Calculated properties

- Ba4Cu2Au in C2/m: PET-OMat-S (machine-learned potential) (remark: doubtful: the cell and its end members may not have kept one structure) E_mix (ref. Ba4Au3 and Ba4Cu3, both C2/m) 22.22 meV/atom